{"formula": "GaN", "case": "Ca-Be pair (Ca_Ga–Be_Ga), net spin 1 μB at charge +1 and 0 μB at charge 0", "xc": "DD-r²SCAN", "mass-weighted displacement ΔQ between the charge states (+1/0) [amu^½ Å]": 1.99, "largest displacement of an atom between the charge states (+1/0) [Å]": 0.17}